First-principles data

[r²SCAN-L] AlMn₃Nb₂ (P4/mmm), at the lattice parameters of V₂Mn₃Al: density of states within about 0.2 eV of the Fermi level = 0.736 states/eV per atom, spin polarisation near the Fermi level = -54.91 %, largest spin moment on one atom = 1.418 μB
[HSE06] Ag₂Au₆Mn (C2/m), (100) biaxial strain, ε = -2.4%: density of states within about 0.2 eV of the Fermi level = 0.231 states/eV per atom, largest spin moment on one atom = 4.544 μB